alpha-cristobalite SiO2 (101) surface carrying 4.9 × 10¹⁴ NH2/cm², band of the antisymmetric Si-C stretch of CH3 bonded to Si (mixed with the symmetric Si-N stretch of NH bonded to two Si; the higher in wavenumber of 2 such; one mode per cell) at the reacting site after the step N-H* + SiMe3(NMe2) → N-SiMe3* + HNMe2, cell area 1.6 nm²
functional: PBEsol
remark: not checked against measurements; one of several forms of this termination; the product may have lower forms; rough, from few k-points
sum of the two in-plane components of the infrared intensity per cell: 25 km/mol